crystal & space group & system & theory & remark & result \\
\hline
SrMg$_{11}$Pt & P$\bar{1}$ & neutral Sr-on-Mg antisite defect (next to 8 Mg and 2 Pt), 26 atoms/cell & DFT-PBEsol & - & mean density of states in a window of roughly ±0.4 eV centred on E$_{F}$ 0.496 states/eV per atom \\
Nb$_{3}$Si$_{2}$ & P4/mbm & Zr incorporated on the Nb sublattice (6-fold site), 1-in-18 replacement & vdW-DF2 & - & mean density of states in a window of roughly ±0.4 eV centred on E$_{F}$ 0.589 states/eV per atom \\
Zr4RhGa & I422 & - & DFT-HSE06 & - & mean density of states in a window of roughly ±0.4 eV centred on E$_{F}$ 0.723 states/eV per atom \\
CsTlTaCl$_{6}$ & P3m1 & - & DFT-r2SCAN & - & mean density of states in a window of roughly ±0.4 eV centred on E$_{F}$ 0.782 states/eV per atom; G$_{H}$ 7.06 GPa; Hill-averaged Young's modulus 17.91 GPa; ν (Hill average) 0.268; aggregate compressional wave velocity V$_{P}$ 2.195 km/s; transverse sound velocity v$_{t}$ of the polycrystalline aggregate 1.236 km/s \\
BaIr & P63/mmc & neutral C interstitial, 32-atom cell & r2SCAN+D3(BJ)+SOC & doubtful & mean density of states in a window of roughly ±0.4 eV centred on E$_{F}$ 0.468 states/eV per atom \\
La$_{3}$Pt$_{4}$ & R$\bar{3}$ & Y incorporated on the La sublattice, 1-in-12 replacement & DFT-r2SCAN & - & mean density of states in a window of roughly ±0.4 eV centred on E$_{F}$ 0.473 states/eV per atom \\
Pd$_{3}$Al & P4/mbm & neutral vacancy on the Al sublattice, 32 atoms/cell & r2SCAN+SOC & - & mean density of states in a window of roughly ±0.4 eV centred on E$_{F}$ 0.655 states/eV per atom \\
CaLa$_{2}$Zn & P4/mmm & - & DFT-PBEsol & - & mean density of states in a window of roughly ±0.4 eV centred on E$_{F}$ 1.225 states/eV per atom \\
MgYRh & Pnma & Ag incorporated on the Mg sublattice, 1-in-8 replacement & DFT-HSE06 & - & mean density of states in a window of roughly ±0.4 eV centred on E$_{F}$ 0.408 states/eV per atom \\
Sc$_{5}$Te$_{3}$ & P$\bar{3}$1m & In incorporated on the Sc sublattice (5-fold site), 1-in-30 replacement & TM & - & mean density of states in a window of roughly ±0.4 eV centred on E$_{F}$ 0.848 states/eV per atom \\
full-Heusler MnCo$_{2}$Sn & - & Pt incorporated on the Sn sublattice, 1-in-8 replacement & DFT (LDA) & - & mean density of states in a window of roughly ±0.4 eV centred on E$_{F}$ 0.673 states/eV per atom; DOS spin polarization near E$_{F}$ 7.13 %; total spin moment per cell 41.92 μB; largest atomic spin magnetic moment 3.254 μB \\
Mo$_{3}$Re$_{2}$S$_{10}$ & Cm & neutral vacancy on the Mo sublattice (site 2 of 3), 30 atoms/cell & optB86b-vdW & doubtful: the average over energy may be far from the value at the Fermi level itself, and can even change the other way & mean density of states in a window of roughly ±0.4 eV centred on E$_{F}$ 0.195 states/eV per atom \\
TiMo3Ga2C2 & P3m1 & - & DFT (LDA) & - & mean density of states in a window of roughly ±0.4 eV centred on E$_{F}$ 0.504 states/eV per atom \\
Ga$_{6}$N$_{5}$As & Cm & - & PBEsol+D3(BJ) & - & mean density of states in a window of roughly ±0.4 eV centred on E$_{F}$ 0.041 states/eV per atom \\
SrRuSi$_{3}$ & I4mm & neutral vacancy on the Si sublattice (4-fold site), 25 atoms/cell & DFT-r2SCAN & - & mean density of states in a window of roughly ±0.4 eV centred on E$_{F}$ 0.490 states/eV per atom \\
BaCu$_{4}$P$_{2}$ & C2/m & Se incorporated on the P sublattice, 1-in-10 replacement & HISS & - & mean density of states in a window of roughly ±0.4 eV centred on E$_{F}$ 0.207 states/eV per atom \\
Rh$_{4}$SiP & R$\bar{3}$m & Sb incorporated on the P sublattice, 1-in-4 replacement & DFT (LDA) & - & mean density of states in a window of roughly ±0.4 eV centred on E$_{F}$ 0.607 states/eV per atom \\
Ru$_{3}$Rh$_{3}$Co & R3m & Cu incorporated on the Ru sublattice (site 3 of 3), Cu doping level: 16.7% & DFT-PBEsol & doubtful & mean density of states in a window of roughly ±0.4 eV centred on E$_{F}$ 1.169 states/eV per atom; total spin moment per cell 3.921 μB \\
Zr$_{3}$Ti$_{3}$Ge$_{2}$P & P$\bar{6}$2m & - & DFT-HSE06 & - & mean density of states in a window of roughly ±0.4 eV centred on E$_{F}$ 0.288 states/eV per atom \\
ErPt$_{2}$ & Fd$\bar{3}$m & - & DFT-r2SCAN & not the ground state & mean density of states in a window of roughly ±0.4 eV centred on E$_{F}$ 1.686 states/eV per atom; DOS spin polarization near E$_{F}$ -65.92 %; largest atomic spin magnetic moment 2.772 μB \\
NbSnS$_{2}$Se$_{2}$ & P$\bar{3}$m1 & vanadium incorporated on the Sn sublattice, 1-in-4 replacement & optB88-vdW & - & mean density of states in a window of roughly ±0.4 eV centred on E$_{F}$ 0.465 states/eV per atom; largest atomic spin magnetic moment 1.486 μB \\
Fe$_{3}$Co$_{7}$ & P$\bar{6}$m2 & - & DFT-PBEsol & doubtful & mean density of states in a window of roughly ±0.4 eV centred on E$_{F}$ 1.404 states/eV per atom; DOS spin polarization near E$_{F}$ -7.59 %; largest atomic spin magnetic moment 1.620 μB \\
WMoPt2 & Pm & Re substituting for Mo (next to 2 Mo, 8 Pt and 2 W), 1 in 8 & DFT-r2SCAN & - & mean density of states in a window of roughly ±0.4 eV centred on E$_{F}$ 0.725 states/eV per atom \\
ZrIBr$_{2}$ & Cmcm & - & r2SCAN+D3(BJ)+SOC & - & mean density of states in a window of roughly ±0.4 eV centred on E$_{F}$ 0.514 states/eV per atom \\
La5Pb3S & P63/mcm & neutral Pb vacancy, 36-atom cell & DFT-PBEsol & - & mean density of states in a window of roughly ±0.4 eV centred on E$_{F}$ 0.885 states/eV per atom \\
LaTa4O12 & Im-3m & neutral O vacancy, 34-atom cell & r2SCAN+D3(BJ)-ATM & - & mean density of states in a window of roughly ±0.4 eV centred on E$_{F}$ 0.000 states/eV per atom \\
IrPd$_{3}$Ni$_{4}$Si$_{8}$ & Cm & neutral C interstitial, 32 atoms/cell & r2SCAN+rVV10 & - & mean density of states in a window of roughly ±0.4 eV centred on E$_{F}$ 0.283 states/eV per atom \\
Ti$_{5}$InBi$_{2}$ & I4/mcm & - & MVS & - & mean density of states in a window of roughly ±0.4 eV centred on E$_{F}$ 0.898 states/eV per atom \\
MnFe5PtCo & Amm2 & - & DFT-PBEsol & - & mean density of states in a window of roughly ±0.4 eV centred on E$_{F}$ 0.867 states/eV per atom; DOS spin polarization near E$_{F}$ 0.79 %; largest atomic spin magnetic moment 2.876 μB \\
Cu$_{4}$NiSi$_{2}$S$_{7}$ & P1 & Zn incorporated on the Cu sublattice (site 2 of 2), 1-in-8 replacement & DFT-PBEsol & - & mean density of states in a window of roughly ±0.4 eV centred on E$_{F}$ 0.393 states/eV per atom; DOS spin polarization near E$_{F}$ -26.78 %; total spin moment per cell 2.651 μB; largest atomic spin magnetic moment 0.740 μB \\
MgPd$_{14}$Sb & P4/mmm & Cd incorporated on the Pd sublattice (site 1 of 5), 1-in-28 replacement & vdW-DF-cx & - & mean density of states in a window of roughly ±0.4 eV centred on E$_{F}$ 1.073 states/eV per atom \\
Mn$_{2}$B & I4/mcm & - & r2SCAN-L & - & mean density of states in a window of roughly ±0.4 eV centred on E$_{F}$ 0.989 states/eV per atom \\